DFT results

rev-vdW-DF2 predicts that AlCl2* → AlCl* + Cl* on Ir(111) (remark: this method puts whole depositions too far uphill) has an energy of reaction with all species adsorbed separately of 0.05 eV.
r²SCAN with semicore states predicts that an In atom (bonded to 4 O at 2.02 to 2.11 Å) in amorphous ternary oxide containing indium and zinc in a mole ratio of 5 to 1 (melt-quench model no. 1, without defects) (remark: such values missed their lab check, which had only other elements; a learned potential made the glass; the sign means little, as η is near 1) has a ¹¹⁵In nuclear quadrupole coupling constant (C_Q) of -164 MHz.
ωB97M-V//r²SCAN+rVV10 gives the ligand transfer F* + Si(CH3)4 → CH3* + SiF(CH3)3, which hands CH3 to a top Al atom (originally bonded to 2 O and 2 F) on amorphous Al2O3 with 7.2 F/nm² (surface unit cell of 1.11 nm²) (remark: not checked against measurements; one patch of a glass that a learned potential made; the product has a lower form; the surface is metastable, as it has a lower form) a reaction energy ΔE = E(separated products) − E(separated reactants) of 0.59 eV and a desorption energy (E_des) of the gas-phase product of 0.73 eV.
scalar-relativistic CCSD(T) predicts that a pair of neutral B and Tc atoms in vacuum (lowest-lying state found, measured from the free-atom dissociation limit) (remark: not checked against measurements) has an interaction energy ΔE_int at 0.4 Å of 869.9 eV, an interaction energy ΔE_int at 0.45 Å of 627.1 eV, an interaction energy ΔE_int at 0.5 Å of 463.5 eV, an interaction energy ΔE_int at 0.6 Å of 267.1 eV, an interaction energy ΔE_int at 0.7 Å of 157.7 eV and an interaction energy ΔE_int at 0.8 Å of 92.78 eV.
r²SCAN+rVV10//rev-vdW-DF2 gives CaF2-type NiSi2 (remark: not checked against measurements) a harmonic-level free energy change on formation from the elements at 200 °C of -0.365 eV atom⁻¹, a harmonic-level free energy change on formation from the elements at 300 °C of -0.366 eV atom⁻¹ and a harmonic-level free energy change on formation from the elements at 400 °C of -0.367 eV atom⁻¹.
PBEsol on HSE06 geometries gives a complex of Ge at the Si position and a N vacancy in beta-Si3N4 (charge 0, spin 1/2, on the N site with 3 Si at a mean 1.73 Å, about Cs symmetry, nucleus: Si with 3 N at 1.71 to 1.73 Å, 3.25 Å from the atom with the most spin) an integrated spin magnetization in the atom's Voronoi volume of 0.217 electrons.
r²SCAN + one-dimensional multiphonon theory with HSE06 coupling gives N on Ge's site next to Si on Ge's site in diamond-cubic Ge [Fd-3m] (net spin 1 μB at charge 0 and 0 μB at charge -1) (remark: from an extrapolated curve; such values missed their lab check badly, and real capture can be far faster) an electron capture cross section by direct multiphonon emission at room temperature for the defect in charge state 0 of 4.2e-14 cm².
transition-state theory on rev-vdW-DF2//r²SCAN+rVV10 predicts that tricarbonyl(1,3-cyclohexadiene)ruthenium adsorbed on amorphous SiO2 with 4.1×10¹⁴ OH/cm² (1.45 nm² surface unit cell) (remark: not checked against measurements; one patch of a glass that a learned potential made; the slab has a lower form) has an Arrhenius activation energy of molecular desorption at 250 °C of 0.70 eV, a log10 k_des (k_des in s⁻¹) for desorption of the intact molecule at 150 °C of 10.7 and a log10 k_des (k_des in s⁻¹) for desorption of the intact molecule at 250 °C of 12.3.
rev-vdW-DF2 predicts that SiClN(C(CH3)(NCH(CH3)2))(CH(CH3)2)* → SiN(C(CH3)(NCH(CH3)2))(CH(CH3)2)* + Cl* on the Co/Si-terminated CoSi(100) surface (remark: not checked against measurements) has an energy of reaction with all species adsorbed separately of 0.17 eV.
RPBE//rev-vdW-DF2 gives atomic H adsorbed on Rh(111) precovered with 6.0 O per nm² (1.01 nm² cell) (remark: the same calculation in rev-vdW-DF2 missed its lab check on clean surfaces) a formation energy relative to H2(g) of -0.13 eV and a change in adsorbate binding energy from the clean surface (positive = weakened, negative = strengthened) of 0.24 eV.
HSE06 gives interstitial As diffusion in monoclinic ZrO2 [P21/c] (path: the lowest for long-range travel within one plane, charge -1) (remark: not checked against measurements) a lowest eigenvalue of the saddle-point elastic dipole tensor relative to the orientation-averaged ground state (positive for lattice expansion) of 3.4 eV, a ΔP_2 (ΔP_1 ≤ ΔP_2 ≤ ΔP_3), principal values of the saddle-point elastic dipole minus the orientation-averaged ground-state dipole, positive = expansive of 14.7 eV and a maximum eigenvalue of the elastic dipole difference P_saddle − ⟨P_gs⟩, with ⟨ ⟩ the average over orientations (positive = expansive) of 34.2 eV.
transition-state theory on r²SCAN+rVV10 predicts that the etch step (*Si)GeH2(OH) + H2O(g) → *SiH + GeH2(OH)2(g) (H2O breaking the last Ge-Si back bond) on Si(111), with one H on each top Si atom (1.15 nm² cell) (remark: this method missed its lab check on barriers; the reference surface relaxed to a lower form) has a log10 reaction rate (s⁻¹ per free site, from gas, 1 Torr, 25 °C) of -21.7, a log10 reaction rate (s⁻¹ per free site, from gas, 1 Torr, 250 °C) of -11.4, a log10 reaction rate (s⁻¹ per free site, from gas, 1 Torr, 600 °C) of -5.8, a log base 10 of the per-second reaction rate constant of the adsorbed species at 25 °C of -17.6, a log base 10 of the per-second reaction rate constant of the adsorbed species at 250 °C of -5.2 and a log base 10 of the per-second reaction rate constant of the adsorbed species at 600 °C of 1.4.
RPBE on r²SCAN geometries gives Mn at the Ti position in intermetallic TiAl3 [I4/mmm] (chemical-potential range limited by precipitation of the pure elements or by vacancies forming spontaneously, without other compounds as competing phases) (remark: not checked against measurements) an E_sol(Mn), Ti-rich, μ_Mn = E_bulk(Mn) of 0.98 eV and an E_sol(Mn), Al-rich, μ_Mn = E_bulk(Mn) of -0.57 eV.
r²SCAN+rVV10 predicts that one N2 molecule in borophosphosilicate glass (Si28B6P4O75, B:P:Si = 3:2:14) (site: one cell's bottleneck, ring: 5 Si, 2 B, 7 O, center to nearest atom of undisturbed glass: 1.97 Å, shortest contact: N–B 2.59 Å) (remark: not checked against measurements; the glass is a bond-switching model) has a permeation activation energy E_P (maximum along the most favorable pathway through the glass, measured from the free gas) of 0.99 eV, a diffusion activation energy E_D (maximum along the most favourable pathway through the glass, measured from the most stable site) of 1.19 eV and a zero-point vibrational energy correction to the permeation barrier height of 0.05 eV.
r2SCAN gives Si at the Σ9 (221)[1-10] symmetric tilt grain boundary in fcc Cu (substituting for Cu, 5.21 solute atoms per nm²) a minimum Si–Cu separation of 2.34 Å, a shortest Si-Si contact of 2.53 Å, a net atomic charge of the Si solute from Bader analysis of 0.12 e and an increase in normal expansion over the pure, solute-free grain boundary of -0.04 Å.
transition-state theory on optB88-vdW//r²SCAN+rVV10 gives the reaction Mo(PhEt)2 → C16H19Mo* + H* (by C-H scission, on the surface's metal atoms; Mo(PhEt)2 = bis(ethylbenzene)molybdenum) at a full inhibitor layer of ethanol (bound by EtOH → C2H5O* + ½ H2; 6.7 per nm²) on bare TiN(100) (1.78 nm² cell, gas at 10 Pa) (remark: not checked against measurements; assumes that the H is carried off; its electronic state is in doubt; no saddle was found; other bonds change too; the products lie above the transition state; with estimated vibrations) a log10 of the net rate per site in s⁻¹ at 150 °C, ignoring competing reactions of -21.9, a log10 of the net rate per site in s⁻¹ at 250 °C, ignoring competing reactions of -17.9 and a log10 of the net rate per site in s⁻¹ at 350 °C, ignoring competing reactions of -15.2.